Computed values

Task: estimate the r2SCAN meta-GGA result for Sr2DyRuO6 (space group P21/c) (at 300 K).
Answer: frequency ω at which the normalized cumulative κ_L reaches 50% 60 cm⁻¹ and frequency ω at which the normalized cumulative κ_L reaches 90% 165 cm⁻¹

Q: What does r²SCAN with spin–orbit coupling give for electrons in HoCuGe (space group P63/mmc) (remark: The undoped crystal's own electrons and holes change the coefficient by 10 μV/K or more up to 10²¹ per cm³ at 300 K, up to 10²¹ at 600 K and up to 10²¹ at 900 K, and the second set's often at heavier doping and lower temperature too. Those values hang on the overlap, and on giving electrons and holes the same relaxation time. r2SCAN can close a real gap. In the DFT code and without spin-orbit coupling, HSE06 gives these bands no gap)?
A: The thermopower at 300 K for a doping level of 1e+18 cm⁻³ is -13 μV K⁻¹, the thermopower at 300 K for a doping level of 1e+19 cm⁻³ is -13 μV K⁻¹, the thermopower at 300 K for a doping level of 1e+20 cm⁻³ is -13 μV K⁻¹ and the thermopower at 300 K for a doping level of 1e+21 cm⁻³ is -15 μV K⁻¹.

Task: estimate the r²SCAN with spin–orbit coupling result for mobile holes (h⁺) in orthorhombic F2O2PRb (space group #62) (remark: The holes are so heavy that they may hop rather than move in bands, which the calculation assumes).
Answer: thermopower at 600 K for a doping level of 1e+18 cm⁻³ 810 μV K⁻¹, thermopower at 600 K for a doping level of 1e+19 cm⁻³ 612 μV K⁻¹, thermopower at 600 K for a doping level of 1e+20 cm⁻³ 413 μV K⁻¹ and thermopower at 600 K for a doping level of 1e+21 cm⁻³ 212 μV K⁻¹

Task: estimate the r²SCAN with spin–orbit coupling result for mobile holes (h⁺) in monoclinic N2O3Zr3 (space group #8).
Answer: thermopower at 900 K for a doping level of 1e+18 cm⁻³ 799 μV K⁻¹, thermopower at 900 K for a doping level of 1e+19 cm⁻³ 600 μV K⁻¹, thermopower at 900 K for a doping level of 1e+20 cm⁻³ 402 μV K⁻¹ and thermopower at 900 K for a doping level of 1e+21 cm⁻³ 204 μV K⁻¹

Q: What does r²SCAN+rVV10 give for tetradymite-type Bi2SeTe2?
A: The (s11 + s12) at T = 0 K is 13.3 1/TPa, the S13 at 0 K is -7.37 1/TPa and the S33 at 0 K is 39.6 1/TPa.

Task: estimate the HSE06 hybrid DFT result for the Sn 3d5/2 core level of Sn3O4 (space group P21/c).
Answer: E_B measured from E_VBM 482.35 eV

Q: What does r²SCAN+U and HSE06 give for wolframite-type MnO4W?
A: The vibrational frequency with the highest IR intensity is 546 cm⁻¹, the integrated intensity of the strongest infrared absorption band is 1420 km/mol, the infrared intensity sum is 5847 km/mol and the ω_LO,max is 887 cm⁻¹.

Q: What does HSE06 with spin–orbit coupling give for holes in YScO3 (space group Ibca)?
A: The (S²σ/τ)_max at T = 300 K is 12 ×10¹⁰ W/(m K² s), the (S²σ/τ)_max at T = 600 K is 15 ×10¹⁰ W/(m K² s) and the (S²σ/τ)_max at T = 900 K is 17 ×10¹⁰ W/(m K² s).